Computed values

crystal, space group, case, method, remark, result
Cs6Sn2Bi5Sb, P1, -, PET-MAD-S 1.6 (machine-learned potential), -, shear sound speed (polycrystalline) 1.225 km/s; elastic Debye temperature θD 111.5 K
Cd3S2Te, P6_3mc, -, DFT (PBEsol), -, computed band gap 0.00 eV
SnGe7, P-4m2, "neutral Ge vacancy (site 3 of 4), 32-atom cell, Ge-rich", DFT (PBEsol), doubtful, formation enthalpy 2.14 eV
HfCoAl(10-10) slab, P-62m, d_slab = 17.7 Å, HSE06 hybrid DFT, -, computed band gap 0.00 eV
Ti2Pt2S3Se5, Pm, -, rev-vdW-DF2, -, average DOS within approximately ±0.4 eV of the Fermi level 0.262 states/eV per atom
MgHf2S4(001) slab, C2/m, d_slab = 16.4 Å, mBEEF, -, work function φ 5.30 eV
V10Co, C2/m, -, MEAM (force field), -, V/N 13.4 A^3/atom
B6P3AsSb2, Cm, "neutral native As interstitial (As_i), 36-atom simulation cell, with respect to the elemental phases", rev-vdW-DF2, doubtful: it includes the strain energy of another functional's geometry, formation enthalpy 6.27 eV
TaIr5(010) slab, Cmmm, d_slab = 17.4 Å, HSE03, -, work function φ 4.97 eV
Zr2Al2Si2C5, R-3m, "Ge substituting for C (4-fold site), 1 in 15", HSE06 hybrid DFT, -, average DOS within approximately ±0.4 eV of the Fermi level 0.121 states/eV per atom
ScHI2, R3m, -, PET-OMat-S+D3(BJ) (machine-learned potential), -, bulk modulus K 30 GPa
Ga6AlP6As, R3m, "In-for-Ga substitution (In_Ga) (site 3 of 6), 1/18 substitution", HSE06 hybrid DFT, -, computed maximum gap around the Fermi energy 1.984 eV; computed HOMO-LUMO gap 1.984 eV
MnAl2(010) slab, Fddd, d_slab = 5.9 Å, HSE06 hybrid DFT, -, average DOS within approximately ±0.2 eV of the Fermi level 0.334 states/eV per atom; spin polarization P close to the Fermi level -37.55 %; max. atomic spin moment ms 3.572 μB
CoPdO3, R-3, "neutral native Co interstitial (Co_i), 40-atom host supercell", HSE06 hybrid DFT, -, average DOS within approximately ±0.4 eV of the Fermi level 0.394 states/eV per atom
SrZnOTe, P2_1, "Cd-for-Zn substitution (Cd_Zn), 1/8 substitution", B3LYP, -, computed maximum gap around the Fermi energy 3.005 eV; computed HOMO-LUMO gap 3.005 eV
MgPtIn, -, "(100)-oriented slab, thickness ≈ 14 Å", HSE06 hybrid DFT, -, computed band gap 0.00 eV